{"compound": "tetragonal CdSb2", "space_group": "I4122, tetragonal", "method": "r2SCAN+rVV10", "shear modulus G [GPa]": 16, "Young's modulus (Y) [GPa]": 41}
{"compound": "tetragonal KBa2Bi2O7", "space_group": "I4/mmm, tetragonal", "method": "DFT-r2SCAN", "shear modulus G [GPa]": 53, "Young's modulus (Y) [GPa]": 136}